Simulation summary

formula & symmetry & functional & calculated Eg^dir [eV] & measured \\
\hline
chalcopyrite AgAlSe2 & I-42d & hybrid DFT (HSE06) & 2.29 & band gap = 2.55 eV (chalcopyrite) \\